ordered AlP$_{0.75}$Sb$_{0.25}$ (Amm2) was studied in r2SCAN meta-GGA, where its computed band gap equals 0.66 eV.
Within PBE+SOC, Ag$_{3}$Cd (P6$_{3}$/mmc) is found to have a computed band gap of 0.00 eV.
In4P3As (Cm) (+1.5% biaxial strain in the (001) plane, other dimensions held) was studied in HSE06@PBE, where its computed band gap equals 0.77 eV.
ordered Ge$_{0.5}$Si$_{2.5}$N$_{4}$ (I$\bar{4}$) ((110) plane strained biaxially by +2%) was studied in HSE06@PBE, where its computed band gap equals 4.65 eV.
ordered In$_{0.75}$Ga$_{0.25}$Bi (P$\bar{4}$3m) was studied in HSE06 hybrid DFT, where its computed band gap equals 0.00 eV.
Ta$_{2}$N$_{2}$PF (Pc) was studied in rev-vdW-DF2, where its computed band gap equals 0.00 eV.
Within HSE06@PBE, GeSi3O8 (C2) (+0.5% biaxial strain in the (001) plane) is found to have a computed band gap of 6.56 eV.
CoNi$_{3}$ (I4/mmm) (under uniaxial strain of +3% in the [001] direction) was studied in r2SCAN meta-GGA, where its computed band gap equals 0.00 eV.